PtSr2Zn (P21/m, monoclinic) | DFT-r2SCAN | interband ε2 (0.5 eV): 34 | interband ε2 (0.75 eV): 32 | interband ε2 (1 eV): 24 | interband ε2 (1.25 eV): 17 | interband ε2 (1.5 eV): 13 | interband ε2 (2 eV): 12
AlAu3Cu4 (Immm, orthorhombic) | DFT-r2SCAN | interband ε2 (0.5 eV): 141 | interband ε2 (0.75 eV): 87 | interband ε2 (1 eV): 44 | interband ε2 (1.25 eV): 19 | interband ε2 (1.5 eV): 9.9 | interband ε2 (2 eV): 6.2